According to HSE06 ΔSCF on r2SCAN geometries, the O atom (of those within 4 Å) whose 1s level changes most at interstitial H (charge -1) in amorphous In$_2$O$_3$ (remark: not checked against measurements; a learned potential made the glass; some sites include a lasting rearrangement of the glass; most sites probably have a lower form) has a scatter (1σ) of the core-level O 1s binding-energy shift (over 16 sites) of 0.26 eV.

At the r2SCAN+rVV10 level, a 4-atom Ni cluster on monolayer h-BN (lowest heaped or upright form) shows a shortest Ni-Ni distance within the cluster of 2.24 Å, a shortest distance to a surface N atom of 2.00 Å, a net Bader charge on the cluster of 0.34 e, a net Hirshfeld spin moment on the cluster of 2.2 μB and an adhesion energy against the free cluster frozen in this shape (positive if bound) of 2.02 eV.